Computed values

Q: What does BLYP+D3 give for Na₂MgZnSbAs (Pmm2, #25) (remark: doubtful: the cell and its end members may not have kept one structure)?
A: The enthalpy of mixing ΔH_mix from the P4̄m2 end members Na₂MgZnAs₂ and Na₂MgZnSb₂ is 12.45 meV/atom.